DFT results

compound & case & method & remark & result \\
\hline
stepped 4H-SiC(0001) surface with bilayer steps, H-terminated except at the reaction site & reaction NH3(g) → NH2* + H* (dissociative adsorption; NH2 goes to the Si atom and H to the C atom) at an atom of a step's edge and a top atom bonded to it (bare C and bare Si), 2.62 nm² cell & r²SCAN+rVV10 & - & zero-point correction to E$_a$ from the adsorbed state -0.15 eV; change in the transition-state energy on including ZPE, versus separated reactants 0.00 eV; ΔZPE_ads before reaction 0.16 eV; ΔE$_{ZPE}$ of the product state, referenced to the separated reactants 0.09 eV \\
amorphous SiO$_2$ with 4.1 Si-CH$_3$ groups/nm² & surface O atom (bonded to 2 Si; 2.8 Å below the adsorbate-free surface's top heavy atom) beside reacted Cl2 (split into CH3Cl (with CH3 from the slab, with no bond to the surface) and Cl (on Si)), coverage 0.69 per nm² & r²SCAN ΔSCF on r²SCAN+rVV10 geometries & its lab check passed, but had no case like this; one small patch, and a learned potential made the glass; other products may be lower & O 1s core-electron binding energy (CEBE) from the adsorbate-free substrate's vacuum level on a scale anchored to one measured line 537.37 eV; ΔBE(O 1s) vs. the substrate peak 0.04 eV; initial-state component of the O 1s binding energy shift with respect to the substrate line -0.10 eV; relaxation contribution to the O 1s chemical shift with respect to the substrate peak 0.14 eV \\